Simulation summary

## ScCrO4 (scandium chromium oxide) in I4_1/amd, #141
OFR2 results
magnetic moment: 0.17 μB per atom

## BaCaTe4 (barium calcium telluride) in P4/nbm, #125, (100) surface plane, 6.9 Å film
DFT-HSE06 results
calculated band gap E_g: 2.02 eV

## Mg-La-Pt-Cu compound Mg4La2PtCu in Amm2, #38, (010) surface plane, 4.3 Å film
r2SCAN+SOC results
calculated band gap E_g: 0.00 eV

## Zn3Al2Se6 (zinc aluminum selenide) in R3, #146
DFT (LDA) results
remark: doubtful: it includes the strain energy of another functional's geometry
formation energy from the elements: -0.72 eV/atom

## Nb-Ni compound NbNi8, (100) slab, about 11 Å thick ({110} on the underlying cubic axes), with Co for the outermost Ni
DFT-PBEsol results
work function: 4.65 eV

## Ru-Ir-Co compound RuIr2Co9 in P-6m2, #187
DFT-PBEsol results
single-crystal elastic constant C13: 136.5 GPa
single-crystal elastic constant C33: 425.3 GPa
single-crystal elastic constant C44: 113.4 GPa
maximum spin magnetic moment on a single atom: 1.723 Bohr magnetons
ν_VRH: 0.279

## Mn-Ga compound Mn5Ga6 in Immm, #71, (010) surface plane, 9.2 Å film
BEEF-vdW results
magnetic moment: 1.43 μB per atom

## Cd2ZnO3 (cadmium zinc oxide) in Imm2, #44
DFT-PBEsol results
B_0: 116 GPa

## gamma-Nb5Si3, substitutional bismuth on the silicon site (Bi_Si), 8.33% Bi
DFT-r2SCAN results
unit-cell edge length a: 7.596 Å
lattice constant c: 5.291 Å
average of the 11 shortest interatomic distances from the doping site: 2.933 Å
volume change per atom: 2.363 %

## FeSi-type RuGe, substitutional manganese on the ruthenium site (Mn_Ru), 1 in 16
DFT-HSE06 results
remark: doubtful: it includes the strain energy of another functional's geometry
substitution energy: 0.63 eV

## Hf-Ti-Fe-Ir compound HfTiFeIr in F-43m, #216, (110) surface plane, 4.4 Å film
MS-PBEl results
remark: doubtful: it includes the strain energy of another functional's geometry
surface energy σ: 2.11 J/m²

## Fe3As in P63/mmc, (10-10) surface, 13.0 Å film
DFT-HSE06 results
density of states N(E) averaged over approximately E_F ± 0.2 eV: 0.290 states/eV per atom
near-E_F spin polarization: -21.41 %
maximum spin magnetic moment on a single atom: 3.070 Bohr magnetons